Computed values

Crystal, Symmetry, System, Functional, Remark, Result
Sr2CoReO6, P21/c, "neutral O vacancy (site 2 of 3), 40-atom cell", r2SCAN+rVV10, not the ground state; doubtful, cell spin magnetic moment 8 μB; maximum local spin moment 2.541 μB
Hf3VCo4Si4, "Pm, monoclinic", -, DFT-PBEsol, -, formation energy from the elements -0.85 eV atom⁻¹
RhBiS, "P213, cubic", -, SCAN+rVV10, -, median optical transition energy E_med 2.381 eV
AgIn5Sb (100) surface, "I4mm, tetragonal", 8.2-Å-thick slab, HSE12s, -, calculated band gap 0.00 eV
A15 Mo3Ge, -, "vanadium replacing Mo, 1 of 24 replaced", DFT (r2SCAN), -, lattice parameter a 4.926 Å; average distance from the dopant site to its 14 nearest neighbors 2.846 Å; relative change in mean atomic volume -0.542 %
CuIn, "I4/m, tetragonal", "neutral He interstitial (He_{i}), 24-atom supercell, In-rich conditions", DFT-PBEsol, -, formation enthalpy 0.96 eV
TaNb6MoC4, "P3m1, trigonal", "neutral N interstitial (N_{i}), supercell of 48 atoms", SG4, -, DOS within ~0.4 eV of E_F 0.402 states/eV per atom
alpha-UO3 (10-10) surface, "P-3m1, trigonal", 9.8-Å-thick slab, rVV10+U, -, ionisation energy 7.51 eV
WFeIr2, "P4/mmm, tetragonal", -, PBEsol+DMFT, -, largest paramagnetic-state d-shell local moment at long times 0.343 μB; largest instantaneous d-electron local moment 1.817 μB
Hf2Nb3TiC6 (100) surface, "C2/m, monoclinic", 4.8-Å-thick slab, r2SCAN+SOC, -, DOS within ~0.2 eV of E_F 0.464 states/eV per atom
Co3NiAl3, "R3m, rhombohedral", "Ru replacing Co (Ru_{Co}) (site 1 of 3), Ru doping level: 16.7%", SOGGA11, doubtful, cell spin magnetic moment 4.964 μB
BaZnIn (010) surface, "C2/m, monoclinic", 7.5-Å-thick slab, DFT (LDA), -, DOS within ~0.2 eV of E_F 0.737 states/eV per atom
Nb2PtAl3 (10-10) surface, "P63/mmc, hexagonal", 4.5-Å-thick slab, DFT (r2SCAN), -, average nearest-neighbor distance 2.563 Å; film thickness (nucleus to nucleus) 3.149 Å; min. internuclear distance 2.510 Å
TiZn6 (0001) surface, "R-3m, rhombohedral", 13.8-Å-thick slab, DFT-PBEsol, -, calculated band gap 0.00 eV
Hf4CoBi2 (101) surface, "I4/mcm, tetragonal", 11.5-Å-thick slab, hybrid DFT (HSE06), -, E_vac − E_F 3.52 eV
TiVO4 (010) surface, "Imm2, orthorhombic", 5.6-Å-thick slab, HSEsol, -, CBM depth below vacuum 4.47 eV